Calculated properties

GeSbCl (P2/m) by r2SCAN+rVV10 => mean Bader charge (Ge) 0.38 e, mean Bader charge (Sb) 0.21 e, mean Bader charge (Cl) -0.59 e
V2IrC (P63/mmc) by DFT-r2SCAN => mean Bader charge (V) 1.37 e, mean Bader charge (Ir) -1.00 e, mean Bader charge (C) -1.74 e
Ca8In2Ge (C2/m) by DFT-r2SCAN => mean Bader charge (Ca) 1.18 e, mean Bader charge (In) -3.19 e, mean Bader charge (Ge) -3.05 e
TlCoInF6 (C2/m) by r2SCAN+U => mean Bader charge (Tl) 0.90 e, mean Bader charge (Co) 1.56 e, mean Bader charge (In) 2.20 e, mean Bader charge (F) -0.78 e
Y2MgPt3Ga4 (P-4m2) by DFT-r2SCAN => mean Bader charge (Y) 1.80 e, mean Bader charge (Mg) 1.55 e, mean Bader charge (Pt) -1.73 e, mean Bader charge (Ga) 0.01 e
La4Al13 (C2/m) by DFT-r2SCAN => mean Bader charge (La) 1.25 e, mean Bader charge (Al) -0.34 e
RbLi4Cu3F12 (Im-3) by DFT-r2SCAN => mean Bader charge (Rb) 0.90 e, mean Bader charge (Li) 0.92 e, mean Bader charge (Cu) 1.45 e, mean Bader charge (F) -0.74 e
Sr3CaZn2 (P4mm) by DFT-r2SCAN => mean Bader charge (Sr) 1.00 e, mean Bader charge (Ca) 0.95 e, mean Bader charge (Zn) -1.98 e
Sr3SiH2 (Cmcm) by r2SCAN+rVV10 => mean Bader charge (Sr) 1.35 e, mean Bader charge (Si) -2.50 e, mean Bader charge (H) -0.77 e
Sc2RuCu2 (I4/mmm) by DFT-r2SCAN => mean Bader charge (Sc) 1.50 e, mean Bader charge (Ru) -1.75 e, mean Bader charge (Cu) -0.63 e
Sc3Rh2Ga9 (Immm) by DFT-r2SCAN => mean Bader charge (Sc) 1.53 e, mean Bader charge (Rh) -0.99 e, mean Bader charge (Ga) -0.29 e
Rh5Ge7 (I4mm) by DFT-r2SCAN => mean Bader charge (Rh) -0.56 e, mean Bader charge (Ge) 0.40 e
Zr6FeSi2 (P-62m) by DFT-r2SCAN => mean Bader charge (Zr) 1.02 e, mean Bader charge (Fe) -2.10 e, mean Bader charge (Si) -2.01 e
FeNbO3F (P21/m) by r2SCAN+U => mean Bader charge (Fe) 1.54 e, mean Bader charge (Nb) 2.86 e, mean Bader charge (O) -1.20 e, mean Bader charge (F) -0.79 e
KNaNp2Br8 (P-1) by r2SCAN+U => mean Bader charge (K) 0.85 e, mean Bader charge (Na) 0.89 e, mean Bader charge (Np) 2.02 e, mean Bader charge (Br) -0.72 e
BaCu3In2 (Cmcm) by DFT-r2SCAN => mean Bader charge (Ba) 1.25 e, mean Bader charge (Cu) -0.43 e, mean Bader charge (In) 0.02 e
Ta4ZnGa (P4/mcc) by DFT-r2SCAN => mean Bader charge (Ta) 0.58 e, mean Bader charge (Zn) -1.14 e, mean Bader charge (Ga) -1.18 e
Ca2PdAu3Zn4 (P-4m2) by DFT-r2SCAN => mean Bader charge (Ca) 1.46 e, mean Bader charge (Pd) -0.51 e, mean Bader charge (Au) -1.12 e, mean Bader charge (Zn) 0.23 e
Cs4Rb3AgF8 (C2/m) by DFT-r2SCAN => mean Bader charge (Cs) 0.89 e, mean Bader charge (Rb) 0.88 e, mean Bader charge (Ag) 0.74 e, mean Bader charge (F) -0.87 e
AgPbInCl6 (P-31c) by r2SCAN+rVV10 => mean Bader charge (Ag) 0.64 e, mean Bader charge (Pb) 1.37 e, mean Bader charge (In) 1.75 e, mean Bader charge (Cl) -0.63 e
RaSr2MgSi2O8 (P-3m1) by DFT-r2SCAN => mean Bader charge (Ra) 1.65 e, mean Bader charge (Sr) 1.63 e, mean Bader charge (Mg) 1.78 e, mean Bader charge (Si) 3.29 e, mean Bader charge (O) -1.66 e
Hf5IrZn4 (P4/mmm) by DFT-r2SCAN => mean Bader charge (Hf) 1.24 e, mean Bader charge (Ir) -2.02 e, mean Bader charge (Zn) -1.04 e
SrAu3Zn (I4mm) by DFT-r2SCAN => mean Bader charge (Sr) 1.50 e, mean Bader charge (Au) -0.64 e, mean Bader charge (Zn) 0.41 e
CsYCrCl6 (C2) by r2SCAN+U+rVV10 => mean Bader charge (Cs) 0.90 e, mean Bader charge (Y) 2.18 e, mean Bader charge (Cr) 1.39 e, mean Bader charge (Cl) -0.75 e
Ca8In2Al (Immm) by DFT-r2SCAN => mean Bader charge (Ca) 1.19 e, mean Bader charge (In) -3.13 e, mean Bader charge (Al) -3.24 e
LiMnAsO4 (Pnma) by r2SCAN+U => mean Bader charge (Li) 0.91 e, mean Bader charge (Mn) 1.59 e, mean Bader charge (As) 2.77 e, mean Bader charge (O) -1.32 e
Eu2(SO4)3 (R-3c) by DFT-r2SCAN => mean Bader charge (Eu) 2.29 e, mean Bader charge (S) 4.15 e, mean Bader charge (O) -1.42 e
FrPaO3 (Pm-3m) by DFT-r2SCAN => mean Bader charge (Fr) 0.84 e, mean Bader charge (Pa) 2.94 e, mean Bader charge (O) -1.26 e
Sr3La2Ge4 (P21/c) by DFT-r2SCAN => mean Bader charge (Sr) 1.32 e, mean Bader charge (La) 1.38 e, mean Bader charge (Ge) -1.68 e
NaCa2GaF8 (Cmmm) by DFT-r2SCAN => mean Bader charge (Na) 0.91 e, mean Bader charge (Ca) 1.69 e, mean Bader charge (Ga) 2.21 e, mean Bader charge (F) -0.81 e
K6InS4 (P63mc) by r2SCAN+rVV10 => mean Bader charge (K) 0.76 e, mean Bader charge (In) 1.13 e, mean Bader charge (S) -1.36 e
double perovskite Ca2MnReO6 by r2SCAN+U => mean Bader charge (Ca) 1.61 e, mean Bader charge (Mn) 1.58 e, mean Bader charge (Re) 2.80 e, mean Bader charge (O) -1.27 e